Computed values

Q: What does anisotropic Eliashberg theory in r2SCAN give for the erbium niobium carbide ErNb₃C₄ [No. 13]?
A: The anisotropic Eliashberg Tc (r2SCAN) is 15.3 K.

Task: estimate the anisotropic Eliashberg theory in r2SCAN result for the calcium iridium silicide CaIrSi₂ [No. 63].
Answer: anisotropic Eliashberg Tc (r2SCAN) 3.8 K

Q: What does anisotropic Eliashberg theory in r2SCAN give for AcAgSn intermetallic [No. 194]?
A: The anisotropic Eliashberg Tc (r2SCAN) is 0.0 K.

Task: estimate the anisotropic Eliashberg theory in r2SCAN result for LiCu2P2 [I4/mmm].
Answer: anisotropic Eliashberg Tc (r2SCAN) 0.0 K

Q: What does anisotropic Eliashberg theory in r2SCAN give for Na2PdH5 [P4/mmm]?
A: The anisotropic Eliashberg Tc (r2SCAN) is 0.6 K.

Task: estimate the anisotropic Eliashberg theory in r2SCAN result for Sr₄NiPdCu₂ intermetallic [No. 187].
Answer: anisotropic Eliashberg Tc (r2SCAN) 0.0 K

Q: What does anisotropic Eliashberg theory in r2SCAN give for the zirconium beryllium boride ZrBeB [No. 51]?
A: The anisotropic Eliashberg Tc (r2SCAN) is 0.0 K.

Task: estimate the anisotropic Eliashberg theory in r2SCAN result for the lanthanum lead oxide La₃PbO [No. 221].
Answer: anisotropic Eliashberg Tc (r2SCAN) 4.2 K

Q: What does anisotropic Eliashberg theory in r2SCAN give for TiCuAl₂ intermetallic [No. 123]?
A: The anisotropic Eliashberg Tc (r2SCAN) is 0.0 K.

Task: estimate the anisotropic Eliashberg theory in r2SCAN result for Cr3Si-type Mo₃Sn.
Answer: anisotropic Eliashberg Tc (r2SCAN) 1.4 K

Q: What does anisotropic Eliashberg theory in r2SCAN give for Pb4AsSe3 [R-3m]?
A: The anisotropic Eliashberg Tc (r2SCAN) is 5.2 K.

Q: What does anisotropic Eliashberg theory in r2SCAN give for the rhodium bismuth hydride Rh₃BiH [No. 221]?
A: The anisotropic Eliashberg Tc (r2SCAN) is 0.8 K.

Q: What does anisotropic Eliashberg theory in r2SCAN give for BBaIr₂P [No. 107]?
A: The anisotropic Eliashberg Tc (r2SCAN) is 0.0 K.

Q: What does anisotropic Eliashberg theory in r2SCAN give for ZrSiS [P4/nmm]?
A: The anisotropic Eliashberg Tc (r2SCAN) is 0.0 K.

Q: What does anisotropic Eliashberg theory in r2SCAN give for Th₂Tc₃Ga intermetallic [No. 63]?
A: The anisotropic Eliashberg Tc (r2SCAN) is 6.5 K.

Task: estimate the anisotropic Eliashberg theory in r2SCAN result for AlGe₂Nb₁₂Te [No. 202].
Answer: anisotropic Eliashberg Tc (r2SCAN) 24.2 K

Task: estimate the anisotropic Eliashberg theory in r2SCAN result for DyPt2Be3 [P6/mmm].
Answer: anisotropic Eliashberg Tc (r2SCAN) 3.2 K

Task: estimate the anisotropic Eliashberg theory in r2SCAN result for the lithium mercury niobium oxide Li₃Hg₃Nb₂O₄ [No. 164].
Answer: anisotropic Eliashberg Tc (r2SCAN) 0.6 K

Q: What does anisotropic Eliashberg theory in r2SCAN give for the calcium rhodium hydride Ca₄Rh₃H₁₂ [No. 229]?
A: The anisotropic Eliashberg Tc (r2SCAN) is 0.0 K.

Task: estimate the anisotropic Eliashberg theory in r2SCAN result for the lithium niobium selenide LiNb₂Se₄ [No. 164].
Answer: anisotropic Eliashberg Tc (r2SCAN) 9.1 K

Q: What does anisotropic Eliashberg theory in r2SCAN give for Li₃Al₂ intermetallic [No. 166]?
A: The anisotropic Eliashberg Tc (r2SCAN) is 0.0 K.

Task: estimate the anisotropic Eliashberg theory in r2SCAN result for Zr2MoTc3 [R-3m].
Answer: anisotropic Eliashberg Tc (r2SCAN) 8.7 K